First-principles data

(001)-oriented polar orthorhombic Hf0.5Zr0.5O2 (space group Pca2_1) between short-circuited titanium-terminated TiN(111) electrodes, single-domain ordered alloy with 8 cation layers, abrupt contacts to rock-salt TiN strained to the film's lattice, zero of polarization at cubic fluorite, polarized away from the top contact, where 1/2 H is added per outermost cation
functional: TASK on r2SCAN+rVV10 geometries
remark: the same calculation in HSE06 missed its lab check; the film became distorted at an interface
φBn at the interface where P points from the electrode into the film: 1.19 eV
conduction-band offset from the electrode Fermi level (P toward the interface): 0.53 eV
φBp at the interface where P points from the electrode into the film: 4.12 eV
hole SBH at the interface on the head side of the polarization vector: 4.78 eV